DFT results

an isolated system of one neutral fluorine atom and one neutral platinum atom (lowest electronic state found, relative to the separate atoms) was studied in scalar-relativistic ωB97M-V (remark: not checked against measurements), where its interaction energy at a separation of 0.6 Å equals 566.2 eV and its interaction energy at a separation of 0.7 Å equals 318.1 eV.
Within LDA, polar orthorhombic (Pca21) ZrO2 with Y on 6.25% of the cation sites and compensating vacancies on 1.56% of the O sites (clamped to the polar phase's (111) plane at 0% biaxial strain, in its own lowest orientation, one quasi-random Zr30Y2O63 cell) (remark: not checked against measurements) is found to have a calculated E_gap (counting any defect levels) of 3.32 eV.
Within HSE06-D3//r2SCAN+rVV10, HfBr4 on dehydrated amorphous SiO2 with strained, exposed Si and 1.4 free OH/nm² (coverage 0.69 per nm², intact) (remark: the same calculation in r2SCAN+rVV10 missed its lab check; one small patch, and a learned potential made the glass; the surface is metastable, as it has a lower form; at best metastable, as a reacted form is lower in r2SCAN+rVV10) is found to have an E_ads (negative for stable adsorption) of -1.42 eV.
O on Se's site in free-standing monolayer GeSe (puckered) was studied in rev-vdW-DF2 (remark: a lower bound, as the guest's own compounds aren't counted; not checked against measurements), where its E_form of the neutral defect, Ge-rich, O reference: O2 gas equals -1.77 eV and its E_form of the neutral defect, Se-rich, O reference: O2 gas equals -1.47 eV.
the gas-phase dissociative electron attachment e⁻ + CF3OH → CF2OH⁻ + F (parent molecule: trifluoromethanol) was studied in CCSD(T)//ωB97X-D3(BJ) (remark: not checked against measurements), where its minimum energy thermochemically required for the reaction at 0 K equals 4.11 eV.
Within PW6B95-D3(BJ)//ωB97X-D3(BJ), the gas-phase reaction Ru(tmm)(CO)2 + C6H5OH → RuH(OC6H5)(tmm)(CO)2 (second reactant: a molecular model of a phenolic hydroxyl; surface modeled: an oxidised carbon mask, or a resist; tmm: trimethylenemethane) (remark: not checked against measurements; the saddle lies below the product; a lower saddle may exist) is found to have a ΔH‡(298 K) relative to separated reactants on the singlet surface of 89.3 kJ mol⁻¹.
Within ωB97M-V//PBE0-D3(BJ), the gas-phase reaction Ru(tfac)3 → Ru(tfac)2 + tfac (tfac: trifluoroacetylacetonato) (remark: not checked against measurements) is found to have a BDE at 298 K of 323.7 kJ mol⁻¹, a ΔG_rxn at 298 K and 1 bar of 256 kJ mol⁻¹, a ΔG_rxn at 500 K and 1 bar of 208 kJ mol⁻¹ and a ΔG_rxn at 700 K and 1 bar of 160 kJ mol⁻¹.
Within r2SCAN, Nb-doped In2O3 (Ia-3, 9.5×10²⁰ cm⁻³, 3.12% of In sites substituted) (periodic array of neutral dopants, site beside 6 O, at the undoped r2SCAN lattice, site symmetry 2, no spin-orbit coupling) (remark: not checked against measurements; another form is close in energy, and other methods may prefer it) is found to have a Fermi energy above the conduction band edge for jellium doping of the pure host to the same electron density of 1.702 eV.
A Cl atom (in AlCl; bonded to Al) of the adsorbed product of the step O-H* + O-AlCl2* → (O)2AlCl* + HCl (earlier: AlCl3 monomer binds at O-H and loses Cl as HCl) on Si(100)-(2×1) with every dimer capped by one OH and one H, the OH groups aligned on one side of the row (coverage 0.85 per nm²) was studied in r2SCAN ΔSCF on r2SCAN+rVV10 geometries (remark: not checked against measurements; the product may have lower forms), where its chemical shift ΔE_b of the chlorine 2p3/2 binding energy relative to chlorine bonded to aluminum in AlCl3 vapour equals -1.67 eV, its initial-state contribution to the Cl 2p3/2 core-level shift relative to Cl bonded to Al in gas-phase AlCl3 equals -0.56 eV and its final-state relaxation contribution to the Cl 2p3/2 chemical shift from chlorine bonded to aluminum in the free AlCl3 molecule equals -1.11 eV.
The reaction OH* + AcOH → OAc* + H2O (AcOH = acetic acid) on β-Si3N4(0001) surface terminated with 6.0 OH nm⁻² and 6.0 NH nm⁻² (1.50 nm² cell) was studied in r2SCAN+rVV10 (remark: the slab has a lower form), where its r(Si–O) for the bond formed, product structure equals 1.68 Å.
Within r2SCAN, wz-GaN containing compensating V_cation (2.08% of cation sites) and V_N (2.08% of N sites) (stress-free, Ga47N47 cell) is found to have a clamped static relative permittivity perpendicular to the c axis of 9.82 and a c-axis static dielectric constant, strain-clamped of 11.02.
Within r2SCAN+rVV10//rev-vdW-DF2 in VASP, CsCl-type AlNi is found to have a ΔH_f of -0.67 eV/atom. When it is measured, the formation enthalpy is -120 kJ/mol, or -0.61 eV/atom (B2).